Computed values

* bare Ta(110), band of the bend of CH bonded to two C and Ta (the lower in wavenumber of 2 such; one mode per cell) at the reacting site after the step RuCp2 → Ru(C5H5)* + C5H5*, 1.2 nm² cell: PBEsol (remark: not checked against measurements; the product may have lower forms) infrared intensity (per cell, field normal to the surface) 1.3 km/mol
* α-cristobalite SiO2(101) with 4.9 single silanols per nm², band of the bend of OH bonded to Hf and Zr (mixed with the Zr-O stretch of OH bonded to Hf and Zr; torsion of OH bonded to Si; the 2nd highest in wavenumber of 3 such; one mode per cell) at the reacting site after the step Zr-O-H* + HfCl4 → Zr-O-HfCl3* + HCl (earlier: ZrCl4 binds at O-H and loses Cl as HCl, then H2O replaces the grafted group's Cl with OH, releasing HCl (three times)), 1.6 nm² cell: rev-vdW-DF2 (remark: not checked against measurements; the product may have lower forms; less sure, as it couples to atoms that were held) infrared intensity (per cell, field normal to the surface) 2.7 km/mol
* amorphous InGaZnO$_{4}$ slab bearing 6.9 OH per square nanometer of surface, band of the O-H stretch of hydrogen-bonded OH bonded to two Zn (one mode per cell) at the reacting site before the step O-SiH2(NEt2)* + H2O → O-SiH2(OH)* + HNEt2 (earlier: SiH2(NEt2)2 binds at O-H and loses NEt2 as HNEt2), A$_{cell}$ = 1.2 nm²: PBEsol (remark: not checked against measurements; one small patch, and a learned potential made the glass; rough, from few k-points) infrared intensity (per cell, summed over both in-plane directions) 480 km/mol
* H/Si(111) (H-capped everywhere but the reacting site), band of the twist of SiH2 bonded to two Si (mixed with the rock of SiH3 bonded to Si; one mode per cell) at the reacting site after the step Si2H6(g) → Si2H5* + H* (at two neighbouring top atoms (bare Si and bare Si)), A$_{cell}$ = 1.2 nm²: r²SCAN+rVV10 (remark: not checked against measurements; the product may have lower forms) infrared intensity (per cell, field normal to the surface) 0.8 km/mol
* bare α-Al2O3(0001), band of the symmetric Mo-F stretch of F bonded to Mo (mixed with the Al-O stretch of O bonded to three Al and Mo; one mode per cell) at the reacting site after the step MoF6 → MoF5* + F*, 1.4 nm² cell: rev-vdW-DF2 (remark: not checked against measurements; the product may have lower forms; less sure, as it couples to atoms that were held) infrared intensity (per cell, field normal to the surface) 0.1 km/mol
* clean InP(110), band of the antisymmetric Mo-O stretch of O bonded to In and Mo (one mode per cell) at the reacting site after the step MoO2Cl2 → MoO2Cl* + Cl*, A$_{cell}$ = 1.5 nm²: r²SCAN+rVV10 (remark: not checked against measurements; the product may have lower forms) infrared intensity (per cell, field normal to the surface) 0.0 km/mol
* Ir(111) with no preadsorbed species, band of the bend of CH bonded to two C and Ir (mixed with the C-C stretch of CH bonded to two C and Ir; the 4th highest in wavenumber of 5 such; 4 modes per cell) at the reacting site after the step RuCp2 → Ru(C5H5)* + C5H5*, A$_{cell}$ = 1.0 nm²: r²SCAN+rVV10 (remark: not checked against measurements; the product may have lower forms) infrared intensity (per cell, field normal to the surface) 0.1 km/mol
* Al(111) with no preadsorbed species, band of the Al-C stretch of C bonded to Al and O (one mode per cell) at the reacting site after the step Mo(CO)6 → Mo(CO)5* + CO*, A$_{cell}$ = 1.1 nm²: r²SCAN+rVV10 (remark: not checked against measurements; the product may have lower forms) infrared intensity (per cell, field normal to the surface) 0.2 km/mol
* hydroxylated monoclinic HfO$_{2}$($\bar{1}$11) slab carrying 2.3 bridging and 2.3 terminal OH groups per square nanometer, band of the S-C stretch of CH2 bonded to C and S (one mode per cell) at the reacting site after the step OH* + EtSH → SEt* + H2O, A$_{cell}$ = 1.3 nm²: PBEsol (remark: not checked against measurements; the product may have lower forms; rough, from few k-points) infrared intensity (per cell, summed over both in-plane directions) 2.0 km/mol
* zinc-blende ZnS(110), with one H2S for each top Zn, a third of them split into SH and H, band of the S-H stretch of hydrogen-bonded SH2 bonded to Zn (one mode per cell) at the reacting site before the step S-H* + SiMe3(NMe2) → S-SiMe3* + HNMe2, 1.2 nm² cell: rev-vdW-DF2 (remark: not checked against measurements) infrared intensity (per cell, field normal to the surface) 35 km/mol
* Ru(0001) with no preadsorbed species, band of the twist of CH2 bonded to N and Ru (mixed with the rock of CH2 bonded to N and Ru; rock of CH3 bonded to N; one mode per cell) at the reacting site after the step NMe2* → MeN=CH2* + H* (earlier: NMe2 is adsorbed alone), A$_{cell}$ = 1.0 nm²: r²SCAN+rVV10 (remark: not checked against measurements; the product may have lower forms) infrared intensity (per cell, field normal to the surface) 0.0 km/mol
* amorphous Si3N4 with 4.3 NH2 and 4.3 NH per nm², band of the antisymmetric Si-C stretch of CH3 bonded to Si (mixed with the rock of CH3 bonded to Si; the lower in wavenumber of 2 such; 2 modes per cell) at the reacting site after the step N-H* + SiMe3(NMe2) → N-SiMe3* + HNMe2, 1.2 nm² cell: r²SCAN+rVV10 (remark: not checked against measurements; one small patch, and a learned potential made the glass; the product may have lower forms) infrared intensity (per cell, field normal to the surface) 1.4 km/mol
* otherwise Cl-passivated Ge(001)-(2×1) surface, band of the Ge-H stretch of GeH bonded to three Ge (one mode per cell) at the reacting site after the step SiH4(g) → SiH3* + H* (at the two atoms of one dimer (bare Ge and bare Ge)), A$_{cell}$ = 2.6 nm²: r²SCAN+rVV10 (remark: not checked against measurements; the product may have lower forms) infrared intensity (per cell, field normal to the surface) 5.0 km/mol
* Mo(110) with no preadsorbed species, band of the symmetric C-H stretch of CH3 bonded to N (one mode per cell) at the reacting site after the step NMe2* → MeN=CH2* + H* (earlier: NMe2 is adsorbed alone), A$_{cell}$ = 1.1 nm²: r²SCAN+rVV10 (remark: not checked against measurements; the product may have lower forms) infrared intensity (per cell, field normal to the surface) 21 km/mol
* Cu(111) with no preadsorbed species, band of the antisymmetric Ru-C stretch of CH bonded to two C and Ru (2 modes per cell) at the reacting site after the step RuCp2 → Ru(C5H5)* + C5H5*, A$_{cell}$ = 0.9 nm²: PBEsol (remark: not checked against measurements; the product may have lower forms) infrared intensity (per cell, field normal to the surface) 0.1 km/mol
* AlN(10-10), with one NH2 on each top Al and one H on each top N, band of the rock of NH2 bonded to Al and Hf (mixed with the antisymmetric Al-N stretch of NH bonded to three Al; one mode per cell) at the reacting site after the step N-H* + N-Hf(NH2)3* → (N)2Hf(NH2)2* + NH3 (earlier: HfCl4 binds at N-H and loses Cl as HCl, then NH3 replaces the grafted group's Cl with NH2, releasing HCl (three times)), 0.9 nm² cell: PBEsol (remark: not checked against measurements; the product may have lower forms; rough, from few k-points) infrared intensity (per cell, summed over both in-plane directions) 99 km/mol